{"compound": "Be2SiC2", "space_group": "P42/nmc", "method": "DD-r²SCANH", "calculated electronic band gap [eV]": 2.05}
{"compound": "La15CuO24(111) slab", "space_group": "I4/m", "method": "r2SCAN", "remark": "perhaps lowered by a distortion", "surface energy per unit area [J/m2]": 0.78}
{"compound": "GeS2", "space_group": "P42/nmc", "system": "no spin", "method": "r²SCAN+rVV10", "calculated Eg^dir [eV]": 1.69}
{"compound": "TlSmMo2O8(010) slab", "space_group": "Pbcn", "method": "r²SCAN+rVV10", "remark": "4f levels left out", "E_vac − E_CBM (semilocal DFT) [eV]": 3.27, "semilocal ionization energy [eV]": 6.60}
{"compound": "Ge2TeI2", "space_group": "R-3m", "system": "H interstitial defect", "method": "the study of a defect (r²SCAN+rVV10, against HSE06's band edges)", "ΔHf of the defect at EF = E_VBM + Eg/2 in its most favorable growth limit [eV]": 1.27}
{"compound": "BaSrZrNbO6", "space_group": "P-3", "method": "r2SCAN", "atomic volume [A^3/atom]": 14.7}
{"compound": "Co(PO2Cl2)Cl·H2O", "space_group": "P21/c", "method": "r²SCAN+U+rVV10", "ΔEf [eV per atom]": -1.34}
{"compound": "ordered Sn0.125Ge0.875Te", "space_group": "R3m", "method": "r²SCAN+rVV10", "shear modulus μ [GPa]": 27, "Young's modulus [GPa]": 64}